Computed values

## WSi$_{2}$ (space group I4/mmm), nitrogen hopping between interstitial positions
RPBE on rescaled r²SCAN geometries results
remark: not checked against measurements
migration energy for three-dimensional diffusion excluding zero-point energy: 1.62 eV
3D diffusion barrier with r2SCAN zero-point correction: 1.57 eV

## TaN (space group P$\bar{6}$2m), boron hopping between interstitial positions, resting state: B_N + kicked-out N
r²SCAN+rVV10 on rescaled r²SCAN geometries results
remark: not checked against measurements
migration energy for three-dimensional diffusion excluding zero-point energy: 3.45 eV
3D diffusion barrier with r2SCAN zero-point correction: 3.46 eV

## NiSi (space group Pnma), boron hopping between interstitial positions
RPBE on rescaled r²SCAN geometries results
remark: not checked against measurements; the barrier for three-dimensional diffusion is at rougher settings; one hop wasn't confirmed by a DFT saddle, so a barrier may be higher
migration energy for three-dimensional diffusion excluding zero-point energy: 0.98 eV
3D diffusion barrier with r2SCAN zero-point correction: 0.97 eV

## TiC (space group Fm$\bar{3}$m), oxygen hopping between interstitial positions, resting state: O_C + kicked-out C
RPBE on rescaled r²SCAN geometries results
remark: not checked against measurements; a lower path may have been missed
migration energy for three-dimensional diffusion excluding zero-point energy: 4.16 eV
3D diffusion barrier with r2SCAN zero-point correction: 4.15 eV